CsKAuP (space group No. 11); HSE; Cs–neighbour distance averaged over the 15 closest atoms 3.857 Å